{"formula": "free-standing (100) slab of tetragonal (P42/nmc) HfO2 with 3 cation layers", "case": "pristine surface, indexed using lattice parameters 3.6, 3.6 and 5.2 Å", "xc": "r2SCAN+rVV10", "remark": "not checked against measurements; the film left that phase as it relaxed, and what it became depends on the search", "magnitude of the difference between its faces' vacuum levels [eV]": 0.51}